Computed values

When cubic NbTl3S4 (I-43m, No. 217) is calculated with r2SCAN+rVV10, the E_f is -0.77 eV atom⁻¹.